First-principles data

HSE predicts that CsTlV2Br8 (space group R-3) has a computed smallest valence-to-conduction band separation at the same k-point of 3.02 eV and a computed band-gap energy (incl. SOC) of 2.96 eV. r2SCAN+U+rVV10 gives Sr2MnSnCl8 (space group P2/m) a volume of 28.8 A^3/atom. r²SCAN gives tetragonal SrIrGe$_{3}$ (space group I4mm) a plasma frequency of 4.07 eV, an rms electron group velocity at E$_{F}$ of 6.33 ×10⁵ m/s, a ρ$_{0λ}$ product of 19.7 ×10⁻¹⁶ Ω m², a minimum unscreened plasma frequency of 3.70 eV, a ħω_p (max) of 4.73 eV and a resistivity–mean free path product along the best axis of 14.2 ×10⁻¹⁶ Ω m². r²SCAN predicts that orthorhombic Co$_{3}$Cu$_{2}$Ga$_{8}$ (space group Cmmm) has a n(Ga 4p) per atom summed over filled states of 2.2 and a barycentre of the filled part of the Ga 4p band referenced to the Fermi energy of -4.02 eV. r²SCAN predicts that rhombohedral LaRh(BO$_{3}$)$_{2}$ (space group R$\bar{3}$) has an in-plane (ab) electron effective mass of 1.9 m_0 and a m$_{e}$*[001] of 2.3 m_0. r2SCAN+rVV10 predicts that orthorhombic SbTe$_{3}$ (space group Pmmm) has a smallest antimony–antimony separation d$_{min}$ of 3.06 Å and a smallest tellurium–tellurium separation d$_{min}$ of 3.06 Å. r2SCAN shifted to the HSE06 gap gives monoclinic Ca$_{2}$PtPuO$_{6}$ (space group C2/m) a n(0) of 2.52, an optical dielectric constant of 6.35, a n at 589 nm of 2.92, a long-wavelength Δn of 0.422, a 589 nm birefringence of 0.996 and a direct absorption onset at α = 1 μm⁻¹ of 1.71 eV. r²SCAN gives tetragonal CaNiRuP$_{2}$ (space group I$\bar{4}$m2) (remark: metallic, and in good metals electrons carry most of the heat) a ratio of bulk modulus to shear modulus of 1.48, a longitudinal acoustic velocity of 6.03 km/s, a v$_{t}$ of 3.59 km/s, an average speed of sound of 3.98 km/s, a Debye temperature of 480 K and an amorphous limit of the lattice thermal conductivity of 1.2 W/m-K. r²SCAN predicts that orthorhombic La$_{3}$Pt$_{3}$Zn (space group Cmcm) has an interband ε$_{2}$ at 0.5 eV of 81, an interband ε$_{2}$ at 0.75 eV of 43, an interband ε$_{2}$ at 1 eV of 39, an interband ε$_{2}$ at 1.25 eV of 30, an interband ε$_{2}$ at 1.5 eV of 27 and an interband ε$_{2}$ at 2 eV of 15. r²SCAN predicts that orthorhombic Ta$_{2}$NiRh$_{2}$ (space group Cmc2$_{1}$) has an interband ε$_{2}$ averaged over 800–2500 nm of 33. r²SCAN gives orthorhombic Ti$_{2}$IrZn$_{5}$ (space group Pbam) a plasma frequency of 3.57 eV, an rms electron group velocity at E$_{F}$ of 3.81 ×10⁵ m/s, a ρ$_{0λ}$ product of 15.5 ×10⁻¹⁶ Ω m², a minimum unscreened plasma frequency of 2.00 eV, a ħω_p (max) of 5.17 eV and a resistivity–mean free path product along the best axis of 7.54 ×10⁻¹⁶ Ω m². r2SCAN+rVV10 gives monoclinic Se$_{2}$S (space group P2$_{1}$) a formation energy per atom of 0.04 eV per atom.